DFT results

compound & system & theory & remark & soft-mode share of the ionic permittivity along a & soft-mode share of the ionic permittivity along b \\
\hline
BaTiO$_{3}$ perovskite with 2 Ta on Ti sites and 1 barium vacancy per 8 f.u. & zero-stress geometry with Cm symmetry, lowest-energy atomic arrangement found, axes chosen so that a$_{pc}$ ≤ b$_{pc}$ ≤ c$_{pc}$ & LDA & the same calculation in r2SCAN+rVV10 missed its lab check; the cell is polar, so this may be a frozen ferroelectric's response & 0.26 & 0.26 \\
a (001) superlattice of anatase TiO2 and SiO2 & 1 and 1 cation planes in turn, stress-free, space group I-4m2, the ideal anatase cell's axes a ≤ b & PBEsol & the same calculation in r2SCAN+rVV10 missed its lab check & 0.48 & 0.48 \\
perovskite-structured SrTiO$_{3}$ & (111) film clamped to the lattice of SrRuO3, space group R3c, pseudocubic axes a ≤ b ≤ c & PBEsol & the same calculation in r2SCAN+rVV10 missed its lab check; functionals disagree on whether it's polar; the cell is polar, so this may be a frozen ferroelectric's response; r2SCAN+rVV10 missed a lab check of how strain shifts anatase's soft mode; omits the quantum motion that keeps real SrTiO3 non-polar & 0.27 & 0.27 \\